First-principles data

VHfSr3O7 in I4mm, No. 107 by DFT (PBE) => atomic volume 13.9 Å3/atom
HfTi3AlN3 in P-3m1, -1% uniaxial strain along [0001] by DFT (PBE) => atomic volume 12.0 Å3/atom
ZnMg2O3 in I4/mmm, No. 139, -1.6% axial strain in the [100] direction by DFT (PBEsol) => atomic volume 9.4 Å3/atom
VTaS5 in C2/m, No. 12 by DFT (PBE) => atomic volume 29.2 Å3/atom
PdCoPAs in Pmm2, No. 25 by DFT (r2SCAN) => atomic volume 14.5 Å3/atom
TaCoSn2O6 in Fm-3m, No. 225 by DFT (PBEsol) => atomic volume 11.6 Å3/atom
TiZrZn2O6 in C2/m, No. 12 by DFT (r2SCAN) => atomic volume 12.4 Å3/atom
GaPb2SbO6 in P4/mmm, No. 123 by AM05 => atomic volume 12.6 Å3/atom
Rh3Fe6Nd3Si5 in P-62m, No. 189 by DFT (PBE) => atomic volume 14.6 Å3/atom
Rb2Mg2SbBi in P4mm, No. 99, -2% axial strain in the [001] direction by PET-MAD-S 1.6 (machine-learned potential) => atomic volume 34.4 Å3/atom
Al2In2YN5 in Cm, No. 8 by PET-OMAD-S+D3(BJ) (machine-learned potential) => atomic volume 13.4 Å3/atom
Ga2ZnLi in P2/m, No. 10 by MACE-MPA-0 (machine-learned potential) => atomic volume 16.0 Å3/atom
MoHfN2 in P-6m2, No. 187, (0001) biaxial strain, ε = +2% by DFT (PBE) => atomic volume 11.2 Å3/atom
Sn2CGe in P3m1, No. 156 by rev-vdW-DF2 => atomic volume 23.1 Å3/atom
TiZrPb2O6 in P4/mmm, No. 123 by DFT (PBE) => atomic volume 13.6 Å3/atom
NiMnS2 in P4/mmm, No. 123 by DFT (LDA) => atomic volume 13.1 Å3/atom
delafossite ScAgO2 in R-3m by MACE-MPA-0 (machine-learned potential) => atomic volume 14.3 Å3/atom
Al3Ga2Sc2N7 in Cm, No. 8 by DFT (PBEsol) => atomic volume 9.5 Å3/atom
Sn2Hg4S5Te in P3m1, No. 156 by MACE-MPA-0 (machine-learned potential) => atomic volume 23.9 Å3/atom
NiPtFe6 in P4/mmm, No. 123 by DFT (PBEsol) => atomic volume 11.8 Å3/atom
Ba2ZrTiO6 in P4/mmm, -1.6% uniaxial strain along [001] by PET-OMAD-S (machine-learned potential) => atomic volume 13.5 Å3/atom
Ni8PtFe2Mn in Pmm2, No. 25 by PET-OMat-S (machine-learned potential) => atomic volume 11.6 Å3/atom
YLaH6O6 in P-6, No. 174 by DFT (r2SCAN) => atomic volume 9.3 Å3/atom
Zr2AlTlO6 in Amm2, No. 38 by DFT (PBEsol) => atomic volume 17.8 Å3/atom